DFT results

Task: estimate the rev-vdW-DF2 result for N atom adsorbed on the Ru(10$\bar{1}$1) surface.
Answer: smallest bond length between N of the adsorbate and Ru of the surface 2.01 Å